Simulation summary

HSE06+D3(BJ) run on trigonal S7 Ta1 Te1 W3 in P3m1, bromine-on-sulfur substitution (Br_S) (site 4 of 7), sublattice concentration 1/28 finished: density of states within about 0.4 eV of the Fermi energy = 0.207 states/eV per atom
r²SCAN run on rhombohedral Co1 Ir1 O6 Sr3 in R3̄c, neutral cobalt vacancy (V_Co), supercell of 44 atoms (remark: doubtful: the run may have ended in a false, metastable or unconverged electronic or spin state) finished: density of states within about 0.4 eV of the Fermi energy = 0.377 states/eV per atom, electron spin polarization in an energy window around EF = -83.03 %, total spin magnetic moment of the cell = 15 Bohr magnetons, maximum local spin moment = 2.749 Bohr magnetons
HSE run on orthorhombic Fe1 N1 Zr3 in Cmcm, cobalt-on-iron substitution (Co_Fe), sublattice concentration 1/6 finished: density of states within about 0.4 eV of the Fermi energy = 0.416 states/eV per atom, electron spin polarization in an energy window around EF = -8.67 %, total spin magnetic moment of the cell = 9.107 Bohr magnetons
DFT-LDA run on hexagonal Co1 Sn1 Ti1 in P6₃/mmc, neutral cobalt vacancy (V_Co), supercell of 36 atoms finished: density of states within about 0.4 eV of the Fermi energy = 0.933 states/eV per atom
r²SCAN+SOC run on monoclinic Sc13 Si14 W1 in C2 finished: density of states within about 0.4 eV of the Fermi energy = 0.480 states/eV per atom
HSE run on HfNbMo2N4 in P3m1, neutral Nb-on-Hf antisite, 32-atom cell finished: density of states within about 0.4 eV of the Fermi energy = 0.367 states/eV per atom
HSE run on orthorhombic Cu1 Sn4 in Ccce finished: density of states within about 0.4 eV of the Fermi energy = 0.379 states/eV per atom, maximum zone-centre phonon frequency ω_max of the modelled cell = 153.5 cm⁻¹
vdW-DF2 run on alpha′-Ag₃In, nickel-on-silver substitution (Ni_Ag), sublattice concentration 1/24 (remark: doubtful) finished: density of states within about 0.4 eV of the Fermi energy = 0.413 states/eV per atom